molybdenum(IV) telluride (MoTe2), free-standing 2D crystal, 2L, θ = 180°, Te atop Te / HSE06@PBE (remark: doubtful: the step to a band edge, which was taken from another method's bands, may not hold here) / electron affinity (EA) 3.44 eV
InGaTe2, sheet, two layers, parallel, Te over Te / HSE06@PBE (remark: doubtful) / electron affinity (EA) 3.85 eV